Calculated properties

At the r²SCAN with HSE06 band edges level, the YGa2–CdZnTe2(110) interface (remark: this method failed its lab check) shows a Φ_Bn of 0.29 eV and a Φ_Bp of 1.18 eV.
According to r²SCAN+rVV10 with HSE06 band edges, the GaP(110)/IrP3(110) interface has a valence band offset E_v(GaP) − E_v(IrP3) of -1.55 eV and a conduction band offset E_c(GaP) − E_c(IrP3) of -0.03 eV.
According to HSE, Zr substituting for Ti at the C49-TiSi2(021)/Si(110) interface (1.19×10¹⁴ atoms/cm²) (remark: the contact is strongly strained; an idealized interface; the same calculation in r2SCAN failed its lab check) has a ΔE of the impurity on an Ti site, atomic layer 3 of C49-TiSi2 (main interface site = 0) of 0.00 eV and a −E_seg for a dopant on the Ti site in bulk C49-TiSi2, with E_seg = E(main interface site) − E(bulk) of 0.63 eV.
At the r²SCAN+rVV10 level, Na(110) grown on Bi2Se3(0001) (remark: this method failed a lab check: work of separation) shows a work of separation W_sep of 0.89 J m⁻².